Calculated properties

amorphous phase of InGaZnO₄ (270 K/ps quench), In atom (neighbours O at 2.09, 2.13, 2.17, 2.32 and 2.44 Å; H at 1.79 Å; nearest metal Ga at 2.98 Å; 1.79 Å from the defect) at an O vacancy holding one H (charge 0; as H on metal; the missing O was bonded to 2 In and 1 Ga; nearest metals Ga at 1.9 Å, In at 2.3 Å, Zn at 2.7 Å, In at 2.7 Å and In at 3.6 Å) / LAK on r2SCAN geometries (remark: a learned potential made the glass; it may ionize in a larger cell; this form is never the stable one in HSE06) / N_s↑ − N_s↓ in the atom's PAW sphere 0.002 electrons / p spin population ρ_p inside the atom's PAW sphere 0.003 electrons / n_d↑ − n_d↓ in the atom's PAW sphere 0.002 electrons